Si: silicon with 1 Ge and 1 Sb added, and 3 Si removed, in charge state −1, structure 417c32 / PBEsol / relative energy (starting structure = 0) -1.05 eV